First-principles data

formula  symmetry  method  enthalpy of formation [eV atom⁻¹]  experimental value
tetragonal Ta-Ti-Ru compound TaTi₂Ru  P4/mmm  rev-vdW-DF2  -0.36  -
tetragonal yttrium gold arsenide (YAu₅As)  P4/mmm  r2SCAN  -0.30  -
NiAs-type titanium(II) sulfide  -  PBEsol  -1.61  formation enthalpy = -65 kcal/mol, or -1.41 eV/atom (298 K)
MgAg2Te2  P-3m1  PBEsol  -0.33  -